Calculated properties

- orthorhombic Al3Fe3Mn2 in Immm: HISS calculated band-gap energy 0.00 eV
- tetragonal Cl5Fr2OTa(100) surface in I4mm, 14.2-Å-thick slab: HSE06 calculated band-gap energy 4.11 eV
- Mg5Pt2 in C2/c, (001) surface, 3.7 Å film: r²SCAN calculated band-gap energy 0.00 eV
- monoclinic MoNbS3Se in Pm, 2D sheet, 2-layer stack: rVV10 calculated band-gap energy 0.00 eV
- monoclinic La2Lu2SSeTe2 in P2/m: LDA calculated band-gap energy 0.00 eV
- orthorhombic KSe3Tl(110) surface in Cmc21, 18.0-Å-thick slab: HSE06 calculated band-gap energy 1.42 eV
- SnSeTe in C2/m, (110) surface, 15.1 Å film: HSE12s+SOC calculated band-gap energy 0.00 eV
- rhombohedral AgMgSrZn in R3m: r²SCAN calculated band-gap energy 0.00 eV
- Al8Ir2Rh, (001) surface slab, slab thickness of about 11 Å, indexed in the ordered cell, Al atoms nearest the surface replaced with Ga: HSEsol calculated band-gap energy 0.00 eV
- GaAlPAs in P3m1, (11-20) surface, 3.9 Å film: HSE06 calculated band-gap energy 2.73 eV
- hexagonal GeIrLa(11-20) surface in P63/mmc, 4.3-Å-thick slab: PBEsol calculated band-gap energy 0.00 eV [experiment: bulk GeIrLa (tI12 (LaPtSi), I41md): band gap = 0 eV (a metal, no gap)]
- tetragonal GaS4Tl3 in I422: r²SCAN calculated band-gap energy 0.60 eV
- monoclinic Ag2S4SiZn in C2: LDA calculated band-gap energy 1.38 eV [experiment: Ag2S4SiZn (monoclinic, Pc): band gap = 3.28 eV (direct)]
- hexagonal BiCHf2(11-20) surface in P63/mmc, 3.4-Å-thick slab: r²SCAN calculated band-gap energy 0.00 eV
- CuAlSeTe in Cc, (010) surface, 16.3 Å film: mTASK calculated band-gap energy 1.99 eV
- CaRhN in P4/mmm, (110) surface, 7.5 Å film: HSE06 calculated band-gap energy 0.00 eV